Ca3GeSe4 (Pm-3m, No. 221)
functional: PBE
remark: doubtful: it includes the strain energy of another functional's geometry
formation energy: -1.53 eV/atom

Al2YLaO6 (P4/mmm, No. 123), +3% biaxial strain in (001), no Poisson relaxation
functional: MACE-MPA-0 (machine-learned potential)
energy relative to the unstrained cell: 25.77 meV/atom
mean in-plane stress, positive in tension: 12.05 GPa

PbSnSi6 (R3m, No. 160), same cell size and shape as SnGeSi6
functional: PBE
remark: without LO-TO splitting
highest zone-center phonon: 474 cm-1

MgBaTe2O7 (Ama2, No. 40)
functional: PBEsol
remark: doubtful
hole mass (harmonic mean over directions): 1.700 m_e